DFT results

| Crystal | Symmetry | Case | Method | Remark | Result |
|---|---|---|---|---|---|
| (110) silicon with HfO2 over an interlayer of SiO2 | - | Si atom (bonded to 4 O at 1.58 to 1.81 Å; 3.3 Å from the defect's centre; 1.3 Å into the amorphous SiO2 from the Si/SiO2 interface at the channel's upper face) at a Si dangling bond (backed by three Si, a centre of the Pb family) (charge +1; 0.5 Å into the Si from the Si/SiO2 interface at the channel's upper face) in a stack | r2SCAN ΔSCF on HSE06 geometries | atoms' shifts narrowly missed their lab check; one small model of the interface; the frozen core made Si's shifts 12% too large in test molecules | core-level Si 2p binding-energy shift (relative to the same atom without the defect) 0.81 eV |
| model structure 2 for the SiO2-on-Si(001) system | - | Si atom (bonded to 2 O at 1.61 to 1.63 Å and 2 Si at 2.32 to 2.35 Å; 2.3 Å from the defect's centre; 1.3 Å into the Si from the interface) at a regular Si-Si bond with added H (charge 0; spin moment 1 μB; 1.8 Å into the Si from the interface) in a stack | PBEsol ΔSCF on HSE06 geometries | atoms' shifts narrowly missed their lab check; one small model of the interface; the mean of any spin-split line; atoms move off their sites; the passivant doesn't stay bonded at the defect; the named bond stays whole, and another breaks; the frozen core made Si's shifts 12% too large in test molecules | core-level Si 2p binding-energy shift (relative to the same atom without the defect) -0.17 eV |
| silicon | - | Te_Si–O_i pair, charge +2, atom: Si with 1 O at 1.60 Å, 2 Si at 2.31 Å and 1 Te at 2.62 Å, 1.6 Å from the defect | r2SCAN ΔSCF | such values missed their lab check; one k-point can split like atoms by about 0.3 eV; the frozen core may make Si's shifts 10 to 20% too large | core-level Si 2p binding-energy shift (relative to the perfect crystal) 1.92 eV; initial-state part of the Si 2p shift (relative to the perfect crystal) 1.64 eV; final-state (screening) part of the Si 2p shift (relative to the perfect crystal) 0.28 eV |
| α-quartz SiO2 | P3221 | N on O's site next to S on O's site, charge -1, atom: Si with 1 N at 1.61 Å, 2 O at 1.65 to 1.66 Å and 1 S at 2.14 Å, 1.6 Å from the defect | HSE06 ΔSCF on r2SCAN geometries | such values missed their lab check; the frozen core may make Si's shifts 10 to 20% too large | core-level Si 2p binding-energy shift (relative to the perfect crystal) -2.63 eV |
| 4H-silicon carbide | P6_3mc, hexagonal | B_Si, 4H polytype, charge -1, on the Si site with 4 C at 1.89 to 1.90 Å, atom: Si with 4 C at 1.88 to 1.91 Å, 3.0 Å from the defect | PBEsol ΔSCF on r2SCAN geometries | such values missed their lab check; the frozen core may make Si's shifts 10 to 20% too large | core-level Si 2p binding-energy shift (relative to the same site in the perfect crystal) -0.48 eV; core-level Si 2p binding-energy shift (relative to the mean over Si's sites in the perfect crystal) -0.46 eV |
| sinoite (disilicon dinitride oxide) | - | B_Si–V_O pair, charge +1, atom: Si with 3 N at 1.65 Å, 2.2 Å from the defect | r2SCAN ΔSCF | such values missed their lab check; the frozen core may make Si's shifts 10 to 20% too large | core-level Si 2p binding-energy shift (relative to the perfect crystal) 1.19 eV; initial-state part of the Si 2p shift (relative to the perfect crystal) 1.41 eV; final-state (screening) part of the Si 2p shift (relative to the perfect crystal) -0.22 eV |
| SiO2 on Si0.75Ge0.25(001) strained to Si | - | Si atom (bonded to 1 O at 1.66 Å, 2 Si at 2.36 to 2.60 Å and 1 Ge at 2.40 Å; 1.4 Å from the defect's centre; 0.8 Å into the Si0.75Ge0.25 from the interface) at an O vacancy (charge 0; 0.3 Å into the Si0.75Ge0.25 from the interface) in a stack | HSE06 ΔSCF | atoms' shifts narrowly missed their lab check; one small model of the interface; the alloy is an ordered stand-in; the frozen core made Si's shifts 12% too large in test molecules | core-level Si 2p binding-energy shift (relative to the same atom without the defect) -0.61 eV |
| orthorhombic HfO2(100) on amorphous SiO2 | - | Si atom (bonded to 4 O at 1.56 to 1.67 Å; 4.1 Å from the defect's centre; 0.4 Å into the amorphous SiO2 from the interface) at interstitial O (charge 0; 1.3 Å into the amorphous SiO2 from the interface) in a stack | r2SCAN ΔSCF on HSE06 geometries | atoms' shifts narrowly missed their lab check; one small model of the interface; the frozen core made Si's shifts 12% too large in test molecules | core-level Si 2p binding-energy shift (relative to the same atom without the defect) 0.02 eV |
| Si4O5N2 on Si(001) | - | Si atom (bonded to 2 O at 1.61 Å, 1 N at 1.72 Å and 1 S at 2.12 Å; bonded to the added S; 2.8 Å into the amorphous Si4O5N2 from the interface) at an N dangling bond (backed by two Si) with S in place of the N (charge 0; 4.8 Å into the amorphous Si4O5N2 from the interface) in a stack | PBEsol ΔSCF on HSE06 geometries | atoms' shifts narrowly missed their lab check; one small model of the interface; the frozen core made Si's shifts 12% too large in test molecules | core-level Si 2p binding-energy shift (relative to the same atom without the defect) -0.05 eV; initial-state part of the Si 2p shift (relative to the same atom without the defect) 0.19 eV; final-state (screening) part of the Si 2p shift (relative to the same atom without the defect) -0.24 eV |
| indium phosphide | - | Si_P, charge -1, atom: Si with 4 In at 2.53 Å, part of the defect | HSE06 ΔSCF on r2SCAN geometries | such values missed their lab check; one k-point can split like atoms by about 0.3 eV; the frozen core may make Si's shifts 10 to 20% too large | core-level Si 2p binding-energy shift (relative to Si on In's site at charge +1) -3.45 eV |
| SiO2/4H-SiC (polar faces) | - | Si atom (bonded to 4 O at 1.56 to 1.76 Å; 0.0 Å from the defect's centre; 4.3 Å into the amorphous SiO2 from the interface at the Si face (0001) of 4H-SiC) at a Si dangling bond (backed by three O) (charge +1; 4.3 Å into the amorphous SiO2 from the interface at the Si face (0001) of 4H-SiC) in a stack | PBEsol ΔSCF on HSE06 geometries | atoms' shifts narrowly missed their lab check; one small model of the interface; the frozen core made Si's shifts 12% too large in test molecules | core-level Si 2p binding-energy shift (relative to the same atom without the defect) 2.24 eV; initial-state part of the Si 2p shift (relative to the same atom without the defect) 2.26 eV; final-state (screening) part of the Si 2p shift (relative to the same atom without the defect) -0.02 eV |
| monoclinic ZrO2 | P21/c | N on O's site next to Si on Zr's site, charge -1, on the O site with 4 Zr at 2.15 to 2.27 Å, atom: Si with 3 O at 1.66 to 1.69 Å and 1 N at 1.75 Å, part of the defect | HSE06 ΔSCF on r2SCAN geometries | such values missed their lab check; the frozen core may make Si's shifts 10 to 20% too large | core-level Si 2p binding-energy shift (relative to Si on Zr's site at charge 0) -0.92 eV |
| β-silicon nitride | P6_3/m, hexagonal | Hf_Si–V_N pair, charge +1, on the N site with 3 Si at 1.73 Å, atom: Si with 3 N at 1.71 to 1.78 Å, 1.8 Å from the defect | r2SCAN ΔSCF | such values missed their lab check; the frozen core may make Si's shifts 10 to 20% too large | core-level Si 2p binding-energy shift (relative to the perfect crystal) 0.34 eV; initial-state part of the Si 2p shift (relative to the perfect crystal) 0.94 eV; final-state (screening) part of the Si 2p shift (relative to the perfect crystal) -0.60 eV |
| SiO2 on the polar faces of GaN | - | Si atom (bonded to 4 O at 1.59 to 1.83 Å; 3.2 Å from the defect's centre; 3.9 Å into the amorphous SiO2 from the interface at the Ga face (0001) of GaN) at an O vacancy (charge +2; 3.6 Å into the amorphous SiO2 from the interface at the Ga face (0001) of GaN) in a stack | HSE06 ΔSCF | atoms' shifts narrowly missed their lab check; one small model of the interface; atoms move off their sites; the frozen core made Si's shifts 12% too large in test molecules | core-level Si 2p binding-energy shift (relative to the mean line inside the amorphous SiO2 without the defect) 2.14 eV |
| zincblende Si0.5Ge0.5 | F-43m, cubic | P_Si, an ordered alloy, charge +1, atom: Si with 4 Ge at 2.40 to 2.41 Å, 3.9 Å from the defect | r2SCAN ΔSCF | such values missed their lab check; metastable, as the same atoms form a lower defect; one k-point can split like atoms by about 0.3 eV; the frozen core may make Si's shifts 10 to 20% too large | core-level Si 2p binding-energy shift (relative to the perfect crystal) 0.29 eV; initial-state part of the Si 2p shift (relative to the perfect crystal) 0.29 eV; final-state (screening) part of the Si 2p shift (relative to the perfect crystal) 0.00 eV |
| bixbyite In2O3 | Ia-3 | Ge on In's site next to Si on In's site, charge +2, on the In site with 6 O at 2.13 to 2.23 Å, atom: Si with 4 O at 1.66 to 1.70 Å, part of the defect | HSE06 ΔSCF on r2SCAN geometries | such values missed their lab check; the frozen core may make Si's shifts 10 to 20% too large | core-level Si 2p binding-energy shift (relative to Si on In's site at charge +1) -0.27 eV |
| (001) silicon with ZrO2 over an interlayer of SiO2 | - | Si atom (bonded to 4 O at 1.60 to 1.67 Å; 2.6 Å into the amorphous SiO2 from the SiO2/ZrO2 interface nearest the channel's lower face) in a stack | PBEsol ΔSCF on HSE06 geometries | atoms' shifts narrowly missed their lab check; one small model of the interface; the frozen core made Si's shifts 12% too large in test molecules; includes this model's interface dipole | core-level Si 2p binding-energy shift (relative to the mean line inside the Si) 4.21 eV; initial-state part of the Si 2p shift (relative to the mean line inside the Si) 2.22 eV; final-state (screening) part of the Si 2p shift (relative to the mean line inside the Si) 1.99 eV |
| Si3N4 on the polar faces of GaN | - | Si atom (bonded to 3 N at 1.73 to 2.10 Å and 1 Ga at 2.52 Å; 2.5 Å from the defect's centre; 1.7 Å into the amorphous Si3N4 from the interface at the Ga face (0001) of GaN) at a Ga dangling bond (backed by three N) (charge -1; 0.5 Å into the GaN from the interface at the Ga face (0001) of GaN) in a stack | r2SCAN ΔSCF on HSE06 geometries | atoms' shifts narrowly missed their lab check; one small model of the interface; the defect has rebonded away from its first site; the frozen core made Si's shifts 12% too large in test molecules | core-level Si 2p binding-energy shift (relative to the mean line inside the amorphous Si3N4 without the defect) -0.93 eV |
| non-crystalline SiO2 on top of a single MoS2 monolayer | - | Si atom (bonded to 4 O at 1.54 to 1.67 Å; 1.5 Å from the defect's centre; 2.0 Å into the amorphous SiO2 from the interface) at an O dangling bond (backed by one Si) (charge -1; 0.7 Å into the amorphous SiO2 from the interface) in a stack | r2SCAN ΔSCF on HSE06+D3(BJ) geometries | atoms' shifts narrowly missed their lab check; one small model of the interface; the frozen core made Si's shifts 12% too large in test molecules | core-level Si 2p binding-energy shift (relative to the same atom without the defect) -2.30 eV |